Zr2NiPtCu2In2 in P-4m2; r2SCAN; closest Cu–In contact distance 2.74 Å; closest Ni–In contact distance 2.74 Å; closest Zr–Cu contact distance 2.76 Å; closest Zr–Ni contact distance 2.76 Å; closest Zr–Pt contact distance 2.80 Å